First-principles data

According to r2SCAN+rVV10, Ca2O(OH)2 in P-3m1 has a mean atomic volume of 12 A^3/atom.
At the DFT code (r2SCAN) level, silicon alloyed with 5% germanium and grown at 900 °C with 10^19.2 boron atoms per cubic centimeter shows a log₁₀ of the free-hole density n_h in cm⁻³ of 19.20, a log10 dopant solubility [cm^-3] of 19.60 and a supersaturation in energy terms of -0.129 eV.
According to r2SCAN, hydrogen in an interstitial position (Hᵢ) in cubic Al₆ZrSc in No. 225 has an interstitial hydrogen binding energy of -0.69 eV, a lattice volume expansion due to a single hydrogen interstitial of 2.5 Å³ and a change in total magnetic moment of the cell on adding one H atom of 0.00 Bohr magnetons.
According to VASP (PBEsol with hybrid band edges), 900 °C-grown WS₂ + 15% WSe₂ alloy (anion share 0.7, Nb dopant at 10^20.6 atoms/cm³) (remark: in holes, at the solubility limit) has a log₁₀(doping limit/cm⁻³) of 19.89.
At the HSE06 level, rhombohedral InLuO₃ in No. 148 shows a calculated direct gap E_g^dir of 4.55 eV.
According to r2SCAN, tetragonal Al₈Cu₄Np in No. 139 has an E_f of -0.3 eV per atom.
At the r2SCAN level, tetragonal NpAs₂ in No. 129 shows a net magnetization of 0.0 Bohr magnetons per atom.
At the r2SCAN level, hexagonal PtAcSi in No. 194 shows a net magnetization of 0.0 Bohr magnetons per atom.
According to HSE06, rhombohedral LaN in No. 160 has a calculated E_gap of 1.7 eV.
At the PBE level, the F–Si(CH₂)–O–Si–CH₃ dimer under +2% strain shows a destabilisation due to strain and steric congestion of 0.96 eV per dimer.
At the r2SCAN level, cubic Ni₄YCa in No. 216 shows a mean atomic volume of 15 A^3/atom.
In the lab, SnS2 (P-3m1) shows a cohesive energy of 3.49 eV per atom (heats of formation). In the lab, SnS2 (hexagonal, P-3m1) shows a density of 4.5 g/cm³. At the r2SCAN+rVV10 level, cubic SnS₂ in No. 227 shows a density ρ of 4.36 g/cm^3, an E_hull (compound itself excluded from the hull) of -84 meV atom⁻¹ and an E_coh of 3.73 eV per atom.
According to r2SCAN, orthorhombic FeThC₂ in No. 38 has a site magnetic moment (max.) of 1.43 Bohr magnetons, a saturation magnetization of 0.00 T, a spin polarization ratio at the Fermi energy (absolute value) of 0.0 % and a ferromagnetic stabilization energy relative to the lowest competing magnetic order of -108 meV per magnetic atom.
In the lab, SnZnP2 (I-42d) shows a formation enthalpy of -86.6 kJ/mol. At the r2SCAN+rVV10 level, chalcopyrite SnZnP₂ shows an E_f of -0.3 eV per atom.
At the r2SCAN level, rhombohedral Mo₂W₇Ge in No. 166 shows an E_f of 0.0 eV per atom.
According to r2SCAN, monoclinic TaAlO₄ in No. 13 has a net magnetization of 0.0 Bohr magnetons per atom.